Simulation summary

compound  system  functional  remark  areal density of contacts between nitrogen in the film and molybdenum in the electrode [per nm²]  shortest contact distance between film N and electrode Mo atoms [angstrom]  mean interfacial bond length between film N and electrode Mo [angstrom]  areal density of contacts between aluminum in the film and molybdenum in the electrode [per nm²]  shortest contact distance between film Al and electrode Mo atoms [angstrom]  mean interfacial bond length between film Al and electrode Mo [angstrom]
short-circuited Mo(110)/wurtzite Al0.67Sc0.33N(0001)/Mo(110) capacitor  8 cation planes thick, ordered alloy with zigzag chains of the rarer cation, bcc Mo strained to fit the film, single domain, with Ga in place of all the outermost cations at its top interface, polarized away from the top interface, at the interface that the polarization points toward  r2SCAN+rVV10  not checked against measurements; an interface reacted  1.2  2.61  2.61  19.3  2.74  3.00